First-principles data

## Co on Mo's site beside O on S's site in free-standing monolayer 2H-MoS2
r²SCAN+rVV10 results
remark: a lower bound, as the guest's own compounds aren't counted; not checked against measurements
formation energy of the uncharged defect under molybdenum-rich conditions, with cobalt from hexagonal close-packed cobalt and oxygen from O2 gas: 1.23 eV
formation energy of the uncharged defect under sulfur-rich conditions, with cobalt from hexagonal close-packed cobalt and oxygen from O2 gas: -0.16 eV

## Zn on In's site beside a vacancy of Se in free-standing monolayer InSe
HSE06 results
remark: a lower bound, as the guest's own compounds aren't counted; not checked against measurements
formation energy E_f of the neutral defect in the In-rich limit, relative to hcp Zn: 1.55 eV
formation energy E_f of the neutral defect in the Se-rich limit, relative to hcp Zn: 1.55 eV

## an adatom of Au on free-standing monolayer WS2 (2H) under 2% biaxial tension
r²SCAN+rVV10 results
remark: not checked against measurements
E_f(q = 0), μ_Au = μ(fcc Au): 2.85 eV

## zinc atom replacing selenium in a free-standing 2H-WSe2 monolayer
rev-vdW-DF2 results
remark: a lower bound, as the guest's own compounds aren't counted; not checked against measurements
formation energy E_f of the neutral defect in the W-rich limit, relative to hcp Zn: 2.72 eV
formation energy E_f of the neutral defect in the Se-rich limit, relative to hcp Zn: 3.46 eV